Simulation summary

Cd<sub>3</sub>S<sub>2</sub>Te (space group I-4m2) was studied in DFT-HSE06, where its volume per atom equals 28.5 Å³/atom.